We ran PW91 on a 2D form of carbon (uniaxial strain of +1% in the sheet plane, transverse to the shortest primitive vector, no Poisson relaxation) (remark: doubtful: the k-mesh, or the interpolation on it, may be too coarse) and found that its strain energy per atom is 2.131 meV per atom and its σ_2D (uniaxial, tensile positive) is 2.904 N/m.